a-O-Hf-Si-N (18.2 at.% Hf, 18.2 at.% Si and 18.2 at.% N, balance O), interstitial carbon, mean over sites by DFT-HSE06 (remark: this method missed its lab check in oxides; a learned potential made the glass) => Et − EV, vertical transition +1 → 0 3.64 eV, Ec − E_vert(+1→0) 0.74 eV, Et − EV, vertical transition 0 → +1 0.75 eV, Ec − E_vert(0→+1) 3.64 eV, Et − EV, vertical transition -1 → 0 1.19 eV, Ec − E_vert(-1→0) 3.19 eV